Computed values

[transition-state theory on ωB97M-V//r2SCAN+rVV10 with a CCSD(T) cluster correction] amorphous SiO2 with 4.1 F per nm², ligand transfer F* + SiCl(CH3)3 → Cl* + SiF(CH3)3, which hands Cl to a top Si atom (originally bonded to 3 O and 1 F), 1.45 nm² cell (remark: r2SCAN+rVV10 missed its lab check on barriers; one patch of a glass that a learned potential made; the surface is metastable, as it has a lower form): base-10 logarithm of the forward rate per unoccupied site in s⁻¹, from the gas at 1 Torr, 150 °C = -18.9, base-10 logarithm of the forward rate per unoccupied site in s⁻¹, from the gas at 1 Torr, 250 °C = -15.3, base-10 logarithm of the forward rate per unoccupied site in s⁻¹, from the gas at 1 Torr, 350 °C = -12.8, lg(k/s⁻¹) at 150 °C, reactant already adsorbed = -11.8, lg(k/s⁻¹) at 250 °C, reactant already adsorbed = -7.4, lg(k/s⁻¹) at 350 °C, reactant already adsorbed = -4.4